RPBE ΔSCF on r2SCAN+rVV10 geometries predicts that a surface Ti atom (bonded to 5 N, and to O of the adsorbate; 0.1 Å below the adsorbate-free surface's top heavy atom) beside intact adsorbed EtCOOH on clean TiN(100) slab (adsorbate coverage of 0.86 per nm²) (remark: its lab check passed, but had no case like this; its calibration, in a metal, may not carry over; at best metastable, as a reacted form is lower) has a Ti 2p3/2 binding energy (referenced to the Fermi level, calibrated to one measured line) of 454.91 eV.